First-principles data

| Compound | Space group | Method | Formation energy [eV per atom] |
|---|---|---|---|
| KRbTlI3 | C2/c | PET-MAD-S 1.6 (machine-learned potential) | -1.52 |